trigonal Rh₂Al₃ (No. 164) by HSE06 -> theoretical band gap 0.0 eV
tetragonal CsPb₂F₅ (No. 139), O-on-F substitution (4-fold site), site fraction 1/20 by PBEsol -> theoretical widest gap near the Fermi level 2.487 eV, theoretical gap between filled and empty levels 0.000 eV
orthorhombic LaPd₂ZnHg (No. 22) by HSE06 -> volume 21 Å³/atom
LiBaP (P-6m2), neutral P vacancy, 54-atom cell, from the pure elements by OFR2 (remark: doubtful: it includes the strain energy of another functional's geometry) -> defect formation energy 3.7 eV